Computed values

- activated complex through which Pt(CH$_{3}$)Cl(CO)$_{2}$ and Al(CH$_{3}$)$_{3}$ exchange ligands in the gas phase to form Pt(CH$_{3}$)$_{2}$(CO)$_{2}$ and Al(CH$_{3}$)$_{2}$Cl, singlet-state reaction: ωB97X-D3(BJ) Al-Cl distance (forming bond) 2.32 Å, Mayer bond order of the developing aluminum–chlorine bond 0.55
- gaseous SiCl2(NMe2)2, name: dichlorobis(dimethylamino)silane: binary-encounter-Bethe (BEB) theory on G0W0 levels//ωB97X-D3(BJ) (remark: not checked against measurements) electron-impact TICS at 70 eV 26.5 Å², electron-impact TICS at 100 eV 25.6 Å², electron-impact TICS at 200 eV 20.0 Å², electron-impact TICS at 500 eV 11.6 Å², electron-impact TICS at 1000 eV 6.99 Å²
- the (100) surface of body-centred tetragonal (P42/mnm) AlN, with water at a chemical potential of -1.0 eV from a free molecule's energy at 0 K, lowest termination found: r²SCAN+rVV10 (remark: this method missed its lab check) surface energy per unit area -0.40 J m-2
- pristine TiN(100), F atom (bonded to C; one of 6 alike) of intact adsorbed hexafluoroacetylacetone (enol), areal coverage of 0.86 per square nanometer: PBEsol ΔSCF on r²SCAN+rVV10 geometries (remark: not checked against measurements; at best metastable, as a reacted form is lower) core-level F 1s binding-energy shift (relative to F bonded to C in gaseous Hhfac, a mean over 6 such atoms, after adding the adsorbate-free surface's work function) -3.62 eV
- bare GaAs(110), surface Ga atom (bonded to 2 As, and to O of the adsorbate; 0.6 Å below the adsorbate-free surface's top heavy atom) beside adsorbed atomic O, coverage 0.74 per nm²: PBEsol ΔSCF on r²SCAN+rVV10 geometries (remark: its lab check passed, but had no case like this; its calibration, in a metal, may not carry over; a bond of the surface opens) E$_{B}$(Ga 2p3/2) (adsorbate-free surface E$_{vac}$ = 0, calibrated to one experimental line) 1121.94 eV
- bare Au(111) substrate, ordered monolayer of the carboxylic acid C11H5F17O2 (R-COOH → RCOO* + ½ H2, R = 1H,1H,2H,2H-perfluorodecyl), surface density 2.29 molecules per nm², 1 in each cell: r²SCAN+rVV10 on rev-vdW-DF2 geometries (remark: not checked against measurements; without the herringbone reconstruction) grafting energy per molecule from the vapour onto the ungrafted surface (favourable when negative) -0.59 eV, Φ$_{bare}$ 5.29 eV
- Al1 As1 [F$\bar{4}$3m, no. 216], primary knock-on arsenic atom, primary knock-on atom with 4 bonds to Al, given 29.7 eV of kinetic energy along [-0.2 -1 -0.57], 29° from head-on with a bonded neighbor, aimed 1.2 Å wide of the Al atom 2.1 Å ahead, one 144-atom simulation at 0 K: PBEsol on r²SCAN geometries (remark: not checked against measurements) stored defect energy after relaxation 9.51 eV
- O vacancy near the interface of HfO$_{2}$ on SiO$_{2}$ on Si(110), 1.2 Å past interface 1, in the a-SiO$_{2}$ film covering the top (110) face of Si, site's bonded neighbours: 2 Si: HSE06 hybrid DFT (remark: one site in one model; shallow levels aren't counted; the defect moves or rebonds away from this site) Fermi-level-independent charge state within the band gap of Si 0.00 e
- reaction of TaBr$_{4}$Cl with HCl to form TaBr$_{3}$Cl$_{2}$ and HBr in the gas phase: PBE0-D3(BJ)//ωB97X-D3(BJ) (remark: the same calculation in ωB97M-V missed its lab check on activation energies) activation enthalpy at 298 K relative to the separated reactants on the singlet surface 5.0 kJ/mol
- a-In-Ga-O (cation ratio In:Ga = 2:1), O atom (neighbours Ga at 1.88 Å (which has 4 O), In at 2.13 Å (5 O), In at 2.23 Å (5 O), In at 2.53 Å (6 O); 1.82 Å from the defect) at an O vacancy (charge +2; the missing O was bonded to 1 In and 2 Ga; nearest metals Ga at 2.1 Å, Ga at 2.2 Å, In at 2.3 Å, Ga at 3.2 Å and In at 3.5 Å): LAK ΔSCF on r²SCAN geometries (remark: not checked against measurements; a learned potential made the glass; without the cell's charged background, about 0.2 eV higher per unit of positive charge) O 1s BE shift vs. mean O BE of the defect-free film 0.45 eV
- Mo3 Si1 [Pm$\bar{3}$n, no. 223], Mo-site Os: r2SCAN meta-GGA (remark: not checked against measurements) heat of solution of osmium (references: bulk Os and bulk Mo) 0.88 eV
- Al1 Sb1 [F$\bar{4}$3m, no. 216], primary knock-on aluminum atom, primary knock-on atom with 4 bonds to antimony, 0 K simulation cell of 144 atoms, launched roughly 3° off [111] and 3° from head-on toward a bonded neighbor, launch line passing 0.1 Å from the antimony atom 2.7 Å ahead: r²SCAN molecular dynamics (remark: not checked against measurements) stored energy of the relaxed damage for a recoil energy of 13.1 eV 4.65 eV, stored energy of the relaxed damage for a recoil energy of 14.3 eV 4.65 eV
- diffusion of the pair of substitutional Cl and a vacancy on Si sites along the coincidence interface of tetragonal MoSi2(110) with Si-terminated 3C-SiC(111), domain-matched at 4:9 surface unit cells, 0.1° twist, SiC carrying strains of -2% and -2.3%: r2SCAN meta-GGA (remark: this method missed its lab check; an idealized interface) migration barrier along [$\bar{1}$11] 3.35 eV, migration energy barrier for the in-plane direction perpendicular to [$\bar{1}$11] 3.35 eV, excess migration barrier over bulk for the easiest direction 1.83 eV, migration barrier in the easiest direction minus the bulk's, plus the segregation energy -1.45 eV
- amorphous mixed oxide of indium, gallium and zinc in the atomic proportions 3:2:1, O atom (bonded to 2 In and 1 Ga; 2.57 Å from the defect) at an O vacancy with one H 2.4 Å away (charge -1; as H on metal; the missing O was bonded to 1 In, 1 Ga and 2 Zn; the metals nearest to the vacant site are In at 1.7 Å, In at 1.9 Å, Ga at 2.5 Å, In at 2.5 Å and In at 3.4 Å): LAK on r²SCAN geometries (remark: such values missed their lab check; a learned potential made the glass; it may ionize in a larger cell; metals trap two of the electrons, and in HSE06 such forms are almost never as stable as charge +1) ¹⁷O NMR quadrupolar coupling parameter C_Q 4.96 MHz
- bare (0001) face of low quartz (SiO$_{2}$) terminated by siloxane groups, reaction SiH(NMe2)3 → SiH(NMe2)2* + NMe2* (dissociative adsorption), in-plane supercell area of 1.44 nm²: r²SCAN+rVV10 (remark: this method missed its lab check on barriers; another bond may react more easily; may be largely strain) reverse barrier 0.15 eV
- gaseous SnCl3(hfac), name: trichloro(hexafluoroacetylacetonato)tin: G0W0@ωB97X-D3(BJ)//ωB97X-D3(BJ) (remark: not checked against measurements) electron binding energy of occupied level 20, numbered downward from the highest with degenerate levels taken together 18.5 eV, electron binding energy of occupied level 21, numbered downward from the highest with degenerate levels taken together 19.5 eV, electron binding energy of occupied level 22, numbered downward from the highest with degenerate levels taken together 20.3 eV, electron binding energy of occupied level 23, numbered downward from the highest with degenerate levels taken together 21.0 eV, electron binding energy of occupied level 24, numbered downward from the highest with degenerate levels taken together 21.1 eV, electron binding energy of occupied level 25, numbered downward from the highest with degenerate levels taken together 22.0 eV
- O vacancy near the interface of orthorhombic Hf$_{0.5}$Zr$_{0.5}$O$_{2}$(100) on amorphous Al$_{2}$O$_{3}$, a-Al$_{2}$O$_{3}$ side, 2.3 Å from interface 1, site with 3 Al nearest neighbors: HISS (remark: one site in one model; a metastable level in HSE06; a lower structure may be missing; the same calculation in HSE06 missed its lab check) ε(+2/+1) − E$_{VBM}$ (orthorhombic Hf$_{0.5}$Zr$_{0.5}$O$_{2}$) 5.33 eV
- amorphous In-Ga-Zn oxide (In:Ga:Zn = 5:1:6), O atom (bonded to 1 In and 3 Zn; 3.46 Å from the defect) at an O vacancy with one H 3.7 Å away (charge -1; as H on metal; the missing O was bonded to 2 In and 2 Zn; the metals nearest to the vacant site are Zn at 1.8 Å, In at 2.0 Å, Zn at 2.3 Å, In at 2.7 Å and In at 3.4 Å): r2SCAN meta-GGA (remark: such values missed their lab check; a learned potential made the glass; it may ionize in a larger cell; metals trap two of the electrons, and in HSE06 such forms are almost never as stable as charge +1) ¹⁷O NMR quadrupolar coupling parameter C_Q 3.07 MHz, η$_{Q}$ 0.48
- Mo vacancy near the amorphous HfO$_{2}$/monolayer MoS$_{2}$ interface, depth 3.1 Å in the MoS$_{2}$ monolayer from interface 2, 6 S neighbours: HSE06+D3(BJ) (remark: one site in one model; the carrier is trapped on other atoms nearby; not converged with the cell's size; this method missed its lab check) Fermi level at the +1/-1 charge-state crossover, relative to the monolayer MoS$_{2}$ VBM 1.08 eV, (+1/-1) transition level below the conduction band minimum of monolayer MoS$_{2}$ 1.04 eV, (+1/-1) charge transition level above the VBM of amorphous HfO$_{2}$ 2.00 eV, conduction band minimum of amorphous HfO$_{2}$ minus the (+1/-1) charge transition level 3.55 eV, Fermi level at the -1/-2 charge-state crossover, relative to the monolayer MoS$_{2}$ VBM 1.45 eV, (-1/-2) transition level below the conduction band minimum of monolayer MoS$_{2}$ 0.67 eV
- atomic Br adsorbed on Al-terminated D023-ZrAl3(110): rev-vdW-DF2 ΔZPE of adsorption 0.02 eV, net QTAIM charge on the adsorbate -0.82 e, ΔWF on adsorption, 1.47 nm² per adsorbate 0.10 eV, largest harmonic frequency of the adsorbed species 144 cm-1
- Si(100)-(2×1), with one OH and one H on each dimer, and every OH on the same side of the row, band of the Si-O stretch of O bonded to Mo and Si (mixed with the Mo-O stretch of O bonded to Mo and Si; one mode per cell) at the reacting site after the step O-H* + MoO2Cl2 → O-MoO2Cl* + HCl, 1.2 nm² cell: rev-vdW-DF2 (remark: not checked against measurements; the product may have lower forms) per-cell infrared absorption intensity for light polarized normal to the surface 120 km/mol
- saddle point for the gas-phase WO(CH$_{3}$O)$_{2}$F$_{2}$ + CH$_{3}$OH → WO(CH$_{3}$O)$_{3}$F + HF protonolysis reaction, singlet-state reaction: ωB97X-D3(BJ) W···F separation in the bond undergoing cleavage 2.33 Å, bond order (Mayer) of the W–F bond undergoing cleavage 0.31, H···O separation in the bond undergoing cleavage 1.22 Å, bond order (Mayer) of the H–O bond undergoing cleavage 0.45, W-O distance (forming bond) 2.05 Å, Mayer bond order of the developing tungsten–oxygen bond 0.67
- a-In-Zn-O (cation ratio In:Zn = 1:2), O atom (bonded to 1 In and 2 Zn; to 2 In and 2 Zn without the defect; 2.77 Å from the defect) at an O vacancy holding two H (charge +2; as one H on metal and a hydroxyl; the missing O was bonded to 1 In and 3 Zn; nearest metals Zn at 1.9 Å, Zn at 2.0 Å, In at 2.2 Å, Zn at 2.2 Å and Zn at 2.8 Å): HSE06 on r²SCAN geometries (remark: such values missed their lab check; a learned potential made the glass) ¹⁷O NMR quadrupolar coupling parameter C_Q 4.97 MHz
- monoclinic Ga$_{2}$O$_{3}$, Ga-site Fe neighboring Ga-site Li, charge +1, spin 3, on the Ga site with 4 O at a mean 1.84 Å and the Ga site with 6 O at a mean 2.00 Å, about C1 symmetry, nucleus: O with 3 Ga at 1.85 to 2.01 Å, 5.79 Å from the atom with the most spin: HSE06 hybrid DFT ¹⁷O principal hyperfine coupling constant (smallest in magnitude) -2.09 MHz, principal component of A(¹⁷O) with the second-largest magnitude -2.13 MHz, oxygen-17 hyperfine interaction tensor eigenvalue farthest from zero -15.7 MHz, core-polarisation term of the isotropic ¹⁷O HFCC 3.79 MHz
- Hf(CH3O)(MeCp) adsorbed on Hf/N-terminated HfN(100): optB88-vdW//rev-vdW-DF2 (remark: the same calculation in rev-vdW-DF2 missed its lab check) E$_{f}$ (vs. Hf(s), CH$_{4}$(g), H$_{2}$O(g), H$_{2}$(g)) 3.50 eV
- pristine In$_{0.5}$Ga$_{0.5}$As(110), N atom (bonded to 2 H and N) of intact adsorbed N2H4, areal coverage of 0.69 per square nanometer: PBEsol ΔSCF on r²SCAN+rVV10 geometries (remark: not checked against measurements; the alloy is an ordered stand-in) BE(N 1s) − BE(N 1s, N bonded to 2 H and N in N$_{2}$H$_{4}$ gas) -1.38 eV
- out-diffusion of B at the ferromagnetically ordered Ni(100) surface, B areal density 1.8 nm⁻², from the energetically preferred site 2.15–4.3 Å below the surface to that in the top 2.15 Å: r²SCAN+rVV10 on rescaled rev-vdW-DF2 geometries (remark: not checked against measurements; a whole plane shifted sideways, so it may depend on the slab's size; the saddle leads to a state with a displaced host atom) zero-point-exclusive overall barrier height 0.86 eV
- Ni3 Si1 [Pm$\bar{3}$m, no. 221], solute Hf atoms, Δμ$_{i}$ ≤ 0 and vacancy E$_{f}$ ≥ 0 as the only bounds on the rich limits, no limits from other compounds: r2SCAN meta-GGA (remark: this method missed its lab check; this route is in doubt) Ni-rich equilibrium activation enthalpy of diffusion via V_Ni, with its most stable site as the zero of energy 4.29 eV, equilibrium activation energy for diffusion by the Ni vacancy mechanism, relative to its most stable site (Si-rich limit) 1.72 eV
- gaseous ZrI2, name: zirconium diiodide: binary-encounter-Bethe (BEB) theory on G0W0 levels//ωB97X-D3(BJ) (remark: not checked against measurements) electron-impact TICS at 50 eV 17.1 Å², electron-impact TICS at 70 eV 16.6 Å², electron-impact TICS at 100 eV 15.1 Å², electron-impact TICS at 200 eV 11.0 Å², electron-impact TICS at 500 eV 6.03 Å², electron-impact TICS at 1000 eV 3.56 Å²
- low-density amorphous InGaZnO$_{4}$ (5.24 g/cm³), Ga atom (bonded to 4 O; 3.78 Å from the defect) at an O vacancy with one H 3.1 Å away (charge -1; as H on metal; the missing O was bonded to 1 In, 2 Ga and 1 Zn; the metals nearest to the vacant site are Zn at 1.6 Å, In at 2.0 Å, Ga at 2.3 Å, In at 3.2 Å and Ga at 3.4 Å): LAK on r²SCAN geometries (remark: such values missed their lab check; a learned potential made the glass; it may ionize in a larger cell; metals trap two of the electrons, and in HSE06 such forms are almost never as stable as charge +1) ⁷¹Ga quadrupolar coupling constant C_Q 13.7 MHz
- Ge dangling bond back-bonded to three Si atoms near the SiO$_{2}$/relaxed Si$_{0.75}$Ge$_{0.25}$(001) interface, 0.5 Å into the Si0.75Ge0.25 from interface 2, total charge 0, reaction: Ge• + H2O → Ge-OH + H: r²SCAN + transition-state theory with a kT/h prefactor (remark: one path at one site in one model; the released atom ends up bonded, not free; an end point may not be fully relaxed; not checked against measurements) log10(k$_{forward}$ [s⁻¹]), ZPE included, at 125 °C -6.9, log10(k$_{forward}$ [s⁻¹]), ZPE included, at 400 °C 1.4
- rutile GeO$_{2}$, Ge-site Cu, charge -2, spin 1/2, about C2h symmetry, nucleus: O with 2 Ge at 1.82 to 1.83 Å and 1 Cu at 1.95 Å, 1.95 Å from the atom with the most spin, mean of 2 alike: HSE06 hybrid DFT ¹⁷O principal hyperfine coupling constant (smallest in magnitude) -44.1 MHz, principal component of A(¹⁷O) with the second-largest magnitude -44.4 MHz, oxygen-17 hyperfine interaction tensor eigenvalue farthest from zero -75.9 MHz, core-polarisation term of the isotropic ¹⁷O HFCC 7.37 MHz